Simulation summary

Compound  Case  Theory  ¹³C hyperfine A-tensor eigenvalue closest to zero [MHz]  Middle principal component of the carbon-13 HFC tensor (ordered by magnitude) [MHz]  Largest-magnitude principal value of the ¹³C hyperfine tensor [MHz]  Core-polarization contribution to the ¹³C isotropic hyperfine coupling constant [MHz]
cubic diamond (carbon)  substitutional Ag atom (Ag_C), charge -1, spin 1, about C3v symmetry, nucleus: C with 4 C at 1.54 to 1.56 Å, 2.97 Å from the atom with the most spin, mean of 3 alike  HSE06 hybrid DFT  3.79  5.21  5.48  -0.95
4H-silicon carbide  B–Cl defect pair (B_C–Cl_C), 4H polytype, charge +1, spin 1/2, on the hexagonal site of C and the quasi-cubic site of C, about Cs symmetry, nucleus: C with 4 Si at 1.88 Å, 4.36 Å from the atom with the most spin  HSE06 hybrid DFT  18.1  18.2  23.4  -1.44